Simulation summary

According to RPBE//rev-vdW-DF2, the reaction Ru(cymene)(tmm)* → Ru(CH2C(CH)CH2)(cymene)* + H* on Ru(0001) precovered with 7.5 O per nm² (1.59 nm² cell, cymene: p-cymene, tmm: trimethylenemethane) (remark: the reactant is unbound in this method, so this means little) has an activation barrier from the adsorbed reactant of 0.78 eV.
At the RPBE//rev-vdW-DF2 level, H loss from SiHCl3* to give SiCl3* and H* on the Si-terminated (112) facet of tetragonal-phase MoSi2 already carrying 5.6 I adatoms per nm² (cell cross-section 1.24 nm^2) (remark: the surface itself rearranges; the barrier may be too high, as the path starts above the reactants' lowest state; the layer rearranges into a higher form than its reference, and a lower one may exist; the search may have missed a lower arrangement of the layer; the reactant is unbound in this method, so this means little) shows an activation barrier from the adsorbed reactant of 3.43 eV.
According to optB88-vdW//rev-vdW-DF2, the reaction AlH3(N(CH3)3)* → AlH3* + N(CH3)3* on Al/Ni-terminated NiAl(110) precovered with 3.0 Me-amd per nm² (1.64 nm² cell, Me-amd: N,N'-dimethylacetamidinate) (remark: the same calculation in rev-vdW-DF2 missed its lab check on clean surfaces' barriers; getting through the layer probably has a higher barrier) has an activation barrier from the adsorbed reactant of 0.93 eV and an energy of the transition state relative to the gas-phase reactant of 0.36 eV.
At the r2SCAN+rVV10//rev-vdW-DF2 level, the reaction Rh(CH3)(PF3)2* → Rh(PF3)2* + CH3* on Rh(100) (remark: the same calculation in rev-vdW-DF2 missed its lab check; a bond is so stretched that an adsorbate may be little more than its pieces; the barrier may be far too high, as the path may not begin at the reactant's lowest pose) shows an activation barrier from the adsorbed reactant of 0.35 eV.
According to r2SCAN+rVV10//rev-vdW-DF2, the reaction Hf(NH3)Cp2Cl2* → Hf(HCl)(NH2)Cp2Cl* on Hf/N-terminated HfN(100) (remark: the same calculation in rev-vdW-DF2 missed its lab check; the barrier may be far too high, as the path may not begin at the reactant's lowest pose; only an estimate, as no saddle converged) has an activation barrier from the adsorbed reactant of 2.18 eV.
According to optB88-vdW//rev-vdW-DF2, the elementary step SiH2N(CH3)2* → N(CH3)2* + SiH2* on Ti5Si3(0001) with mixed Si/Ti termination (remark: the same calculation in rev-vdW-DF2 missed its lab check; the program warned about an electronic state) has an activation barrier from the adsorbed reactant of 1.16 eV.
According to RPBE//rev-vdW-DF2, SiClF2* → SiF2* + Cl* on Si-terminated HfSi(210) (b < c < a) has an activation barrier from the adsorbed reactant of 0.07 eV.
At the r2SCAN+rVV10//rev-vdW-DF2 level, the reaction Al(C2H5)(hfac)* → Al(hfac)* + C2H5* on Al/Cu-terminated θ-CuAl2(101) (hfac: hexafluoroacetylacetonate) (remark: the same calculation in rev-vdW-DF2 missed its lab check) shows an activation barrier from the adsorbed reactant of 0.69 eV.
According to r2SCAN+rVV10//rev-vdW-DF2, the reaction SiCl4* → SiCl3* + Cl* on Ni/Si-terminated NiSi(111) precovered with 6.9 CO per nm² (1.16 nm² cell) (remark: the same calculation in rev-vdW-DF2 missed its lab check on clean surfaces' barriers; the surface itself rearranges) has an activation barrier from the adsorbed reactant of 1.83 eV, an energy of the transition state relative to the gas-phase reactant of 1.27 eV and an energy of the transition state less that on the clean surface, both relative to the gas of 1.10 eV.
At the optB88-vdW//rev-vdW-DF2 level, the reaction Ti(N(CH3)2)3Cp(NH)* → Ti(HN(CH3)2)(N(CH3)2)2CpN* on N/Ti-terminated TiN(100) (remark: the same calculation in rev-vdW-DF2 missed its lab check; only an estimate, as no saddle converged; further bonds break past the saddle) shows an activation barrier from the adsorbed reactant of 1.12 eV.
According to RPBE//rev-vdW-DF2, the SiH3SiHSiH3–H bond-breaking step Si3H8* → SiH3SiHSiH3* + H* on Si-terminated CoSi2(111) with 3.6 CO nm⁻² preadsorbed (cell cross-section 1.12 nm^2) (remark: the reactant is unbound in this method, so this means little) has an activation barrier from the adsorbed reactant of 0.76 eV.
According to RPBE//rev-vdW-DF2, HCl* → Cl* + H* on Ni(111) (remark: the path may rise further; only an estimate, as no saddle converged; the reactant is unbound in this method, so this means little; the top lies below the separated reactants or products) has an activation barrier from the adsorbed reactant of -0.12 eV.
At the RPBE//rev-vdW-DF2 level, the loss of one H atom from adsorbed RuHCl(CO)3 to the Al/Ru-terminated RuAl(110) surface, leaving RuCl(CO)3* and H* (remark: the top lies below the separated reactants or products) shows an activation barrier from the adsorbed reactant of -0.21 eV.
According to r2SCAN+rVV10//rev-vdW-DF2, Al(C2H5)I* splitting into AlI* and C2H5* on the (110) facet of D0₂₃-ZrAl3, Al-terminated (remark: the same calculation in rev-vdW-DF2 missed its lab check) has an activation barrier from the adsorbed reactant of 0.45 eV.
At the r2SCAN+rVV10//rev-vdW-DF2 level, the dissociation of Ni(CO)4* into Ni(CO)3* and CO* on the Si-terminated NiSi2(111) slab precovered by N(CH3)2 at 2.6 per nm² (cell cross-section 1.15 nm^2) (remark: the same calculation in rev-vdW-DF2 missed its lab check on clean surfaces' barriers; an adsorbed state may be short-lived) shows an activation barrier from the adsorbed reactant of 0.90 eV.
At the RPBE//rev-vdW-DF2 level, dissociation of adsorbed Ir(hfac)(CO)2 into adsorbed Ir(hfac)(CO) and adsorbed CO on Ir(111) carrying 15.5 preadsorbed Zn atoms per nm² (1.61 nm² cell, hfac: hexafluoroacetylacetonate) (remark: the reactant is unbound in this method, so this means little) shows an activation barrier from the adsorbed reactant of 1.46 eV.